DFT results

1. HfOTe(11-20) surface [P3m1, No. 156], 3.5 Å film: DFT (r2SCAN) electron affinity (EA) 3.74 eV